First-principles data

1. La3CoSn (space group Pm-3m): r²SCAN ΔHf -0.47 eV/atom
2. NbRhAl2 (space group P4/mmm): GGA-PBEsol bulk resistivity × MFP, basal plane 12.18 10⁻¹⁶ Ω m², ρλ along the c-axis 17.36 10⁻¹⁶ Ω m², ν_VRH 0.286, aggregate compressional wave velocity VP 6.464 km s⁻¹, shear sound speed (polycrystalline) 3.536 km s⁻¹, Debye temperature from elastic wave velocities 478.9 K
3. YCuPdIn (space group F-43m): HSE lowest ω_opt(Γ) (< 0 if imaginary) 71.04 cm⁻¹
4. In4NP2As (space group P-4m2): SCAN0 calculated lowest direct bandgap 1.191 eV